Computed values

formula; functional; remark; result
the reaction SiHCl* → SiCl* + H* on Si-terminated Mo3Si(110); optB88-vdW//rev-vdW-DF2; "the same calculation in rev-vdW-DF2 missed its lab check; the top lies below the separated reactants or products"; ETS − EIS, with the adsorbed reactant as initial state 0.19 eV
the reaction Al(CH3CH(CH2)CH3)(CH2CHCH2)* → Al(CH2CHCH2)* + CH3CH(CH2)CH3* on Al/Co-terminated CoAl(110); optB88-vdW//rev-vdW-DF2; the same calculation in rev-vdW-DF2 missed its lab check; ETS − EIS, with the adsorbed reactant as initial state 1.17 eV
elementary step SiH3OH* + * → SiH2OH* + H* on Mo(111); RPBE//rev-vdW-DF2; it probably has a faster way to split; "ETS − EIS, with the adsorbed reactant as initial state 0.02 eV; transition-state level on the energy profile, with the gas-phase reactant as zero -1.07 eV"
elementary step CH3C(C)CHC(C)CH* + * → CH3C(C)CHC(C)C* + H* on Ru(0001); RPBE//rev-vdW-DF2; -; ETS − EIS, with the adsorbed reactant as initial state 0.61 eV